We ran r2SCAN+rVV10 with HSE06 band edges on 1L-WS2 on a nickel ditelluride electrode (remark: this method failed a lab check: a barrier's change between two contacts, against spectra) and found that its Schottky barrier Φn is 0.842 eV and its Schottky barrier Φp is 1.22 eV.
When the tetragonal molybdenum dioxide (100)/magnesium tungstate (010) contact is calculated with r2SCAN+rVV10 with HSE06 band edges (remark: this method failed a lab check: a barrier's change between two metals on one substrate), the Schottky barrier Φn is 1.07 eV and the Schottky barrier Φp is 3.74 eV.
When monolayer PtSe2 on ZrSiSe is calculated with r2SCAN+rVV10 with HSE06 band edges (remark: this method failed a lab check: a barrier's change between two contacts, against spectra), the Schottky barrier Φn is 0.921 eV and the Schottky barrier Φp is 0.821 eV.
When the NdHg(110)/In4Sn3O12(100) contact is calculated with r2SCAN+rVV10 with HSE06 band edges (remark: this method failed a lab check: a barrier's change between two metals on one substrate; 4f levels left out), the Schottky barrier Φn is -0.825 eV and the Schottky barrier Φp is 3.60 eV.
When Fm-3m Ag(111) on R-3m Ba3V2O8(0001) is calculated with r2SCAN+rVV10 with HSE06 band edges (remark: this method failed a lab check: a barrier's change between two metals on one substrate), the Schottky barrier Φn is 2.50 eV and the Schottky barrier Φp is 2.84 eV.
When a bismuth/aluminum arsenide (001) Schottky contact is calculated with r2SCAN with HSE06 band edges (remark: this method failed a lab check: a barrier's change between two contacts on one III–V crystal; this method failed a lab check: a barrier's change between two nitrides or other such compounds on Si or Ge), the Schottky barrier Φn is 0.529 eV and the Schottky barrier Φp is 1.46 eV.
We ran r2SCAN+rVV10 with HSE06 band edges on the palladium diantimonide (100)/NaInSe2(10-14) contact (remark: this method failed a lab check: a barrier's change between two metals on one substrate) and found that its Schottky barrier Φn is 0.358 eV and its Schottky barrier Φp is 1.42 eV.
We ran r2SCAN+rVV10 with HSE06 band edges on the zirconium silicon sulfide (001)/Rb2PaF7(20-1) contact (remark: this method failed a lab check: a barrier's change between two metals on one substrate) and found that its Schottky barrier Φn is 0.427 eV and its Schottky barrier Φp is 5.50 eV.
We ran r2SCAN+rVV10 with HSE06 band edges on C2/m TaAs2(20-1) on P-4m2 Ga2AsP(100) [zincblende (110)] (remark: this method failed a lab check: a barrier's change between two metals on one substrate) and found that its Schottky barrier Φn is 0.906 eV and its Schottky barrier Φp is 0.853 eV.
When sodium(110) on an orthorhombic perovskite-structured strontium hafnate (001) substrate is calculated with r2SCAN+rVV10 with HSE06 band edges, the Schottky barrier Φn is 1.13 eV.
When the FeCo(110)/calcium hydride chloride (001) contact is calculated with r2SCAN+rVV10 with HSE06 band edges (remark: this method failed a lab check: a barrier's change between two metals on one substrate), the Schottky barrier Φn is 1.73 eV and the Schottky barrier Φp is 3.19 eV.
When monolayer WSi2N4 on Zn(10-10) is calculated with r2SCAN+rVV10 with HSE06 band edges (remark: this method failed a lab check: a barrier's change between two contacts, against spectra), the Schottky barrier Φn is 1.16 eV and the Schottky barrier Φp is 1.54 eV.